* Ge–Ge bond oxidation in Ge(GeH3)(OH)2-GeH3 (a germanium cluster model) by Br2 in aqueous solution, 3 further explicit waters, etchant at 1 mol/L, one-step oxidation: r2SCAN-D4/SMD//B3LYP-D4 (remark: this method missed its lab check; ωB97M-V's barriers for Ge and SiGe are far above those from measured etch rates) maximum Gibbs energy rise from the reactants or any minimum to a later transition state at 25 °C 42.5 kJ/mol, log10 of the per-bond transition state theory rate in s⁻¹ at 25 °C in 1 M etchant 5.3
* Sn–O bond cleavage in Sn(OH)3-OSn(OH)3 (a cluster model of SnO2) by H3PO4 in aqueous solution, 1 further explicit water, etchant at 1 mol/L, a path on which the metal first binds the new group: PBE0-D3(BJ)/SMD//B3LYP-D4 (remark: this method missed its lab check; rough, as its top isn't a saddle; the metal has fewer neighbors than in many solids, so may react far more easily than its film; the metal may hold too few waters; ωB97M-V's barriers on metals are below measured ones; forms with a further bridge, which can be much lower, were left out) Gibbs free energy of activation ΔG‡ at 25 °C for the greatest climb from the reactants or any previously reached minimum (whether or not on the path) 38.1 kJ/mol, log10 of the per-bond transition state theory rate in s⁻¹ at 25 °C in 1 M etchant 6.1
* aqueous cleavage of the Si-Si bond of SiH(OSiH3)2-SiH3 (a cluster model of silicon's native oxide) by HF2⁻ with NH4⁺, 3 further explicit waters, etchant at 1 mol/L, its parts already together, an alternative to the lowest path found, associative path: LC-ωPBE-D3(BJ)/SMD//B3LYP-D4 (remark: this method missed its lab check) maximum Gibbs energy rise from the reactants or any minimum to a later transition state at 25 °C 92.6 kJ/mol
* the aqueous cleavage of the Ga-O bond of [Ga(OH)3-OSi(OH)3]⁻ (a cluster model of a silicate of Ga) by H3PO4, 3 further explicit waters, etchant at 1 mol/L, a path on which the metal first binds the new group: PBE0-D3(BJ)/SMD//B3LYP-D4 (remark: this method missed its lab check; the metal has fewer neighbors than in many solids, so may react far more easily than its film; the metal may hold too few waters; ωB97M-V's barriers on metals are below measured ones; forms with a further bridge, which can be much lower, were left out) maximum Gibbs energy rise from the reactants or any minimum to a later transition state at 25 °C 38.8 kJ/mol, log10 of the per-bond transition state theory rate in s⁻¹ at 25 °C in 1 M etchant 6.0
* F⁻ attack on a Si(OSiH3)F2-OSiH3 cluster representing SiO2 with Si–O bond rupture in aqueous medium, 1 further explicit water, etchant at 1 mol/L, associative path: DLPNO-CCSD(T)/CBS//B3LYP-D4 plus ωB97M-V/SMD solvation (remark: this method missed its lab check; with so few waters the barrier may be far off) maximum Gibbs energy rise from the reactants or any minimum to a later transition state at 25 °C 95.0 kJ/mol, log10 of the per-bond transition state theory rate in s⁻¹ at 25 °C in 1 M etchant -3.8
* reaction in water of the HF2⁻ anion with the silicon nitride model compound Si(NH2)3-NH2 to break the Si–N bond, 2 further explicit waters, etchant at 1 mol/L, an alternative to the lowest path found, associative path: ωB97M-V/SMD//B3LYP-D4 (remark: this method missed its lab check; ωB97M-V's Si-N barriers are far below those from measured etch rates) maximum Gibbs energy rise from the reactants or any minimum to a later transition state at 25 °C 46.2 kJ/mol
* Si(CH3)(OH)2-NHSiH3 + HF2⁻ + NH4⁺ reaction (aqueous, Si-N cleavage, SiCN cluster model), 3 further explicit waters, etchant at 1 mol/L, its parts already together, associative path: r2SCAN-D4/SMD//B3LYP-D4 (remark: this method missed its lab check; ωB97M-V's Si-N barriers are far below those from measured etch rates) maximum Gibbs energy rise from the reactants or any minimum to a later transition state at 25 °C 54.0 kJ/mol, base-10 logarithm of the per-bond Eyring rate in s⁻¹ at 25 °C and a pre-associated etchant concentration of 1 mol L⁻¹ 3.3
* aqueous cleavage of the Si-O bond of Si(OH)-O at a corner of the cube Si8O12, whose other corners bear H (a cluster model of SiO2) by HF with H3O⁺, 3 further explicit waters, etchant at 1 mol/L, its parts already together, associative path: PBE0-D3(BJ)/SMD//B3LYP-D4 (remark: this method missed its lab check) maximum Gibbs energy rise from the reactants or any minimum to a later transition state at 25 °C 78.2 kJ/mol, base-10 logarithm of the per-bond Eyring rate in s⁻¹ at 25 °C and a pre-associated etchant concentration of 1 mol L⁻¹ -0.9